DFT results

rev-vdW-DF2 gives the band of the Si-O stretch of OH bonded to Si (mixed with the bend of OH bonded to Si; motion of the slab's own bonds; the lower in wavenumber of 2 such; 3 modes per cell) at the reacting site before the step Al-O-H* + HfCl4 → Al-O-HfCl3* + HCl (earlier: AlMe3 monomer binds at O-H and loses Me as CH4, then H2O replaces the grafted group's Me with OH, releasing CH4 (twice)) on α-cristobalite SiO2(101) surface with 4.9 single silanol groups per nm² (1.6 nm² supercell) (remark: such values missed their lab check in r2SCAN+rVV10) a harmonic wavenumber (intensity-weighted mean) of 890 cm-1.